BiSb3Te6 (space group P1), neutral Te-on-Sb antisite (site 1 of 3), 30-atom cell | r2SCAN+D3(BJ) | mean outward shift of the defect site's first shell of neighbours 0.060 Å | largest shift of a host atom 0.322 Å
AlBN2 (space group P3m1), neutral B vacancy, under -1% of biaxial strain in the (0001) plane, 36-atom cell | DFT (PBE) (remark: doubtful: the moment doesn't fit the electron count, so bands are partly filled on this k-mesh) | theoretical widest gap near the Fermi level 3.635 eV | theoretical gap between filled and empty levels 0.000 eV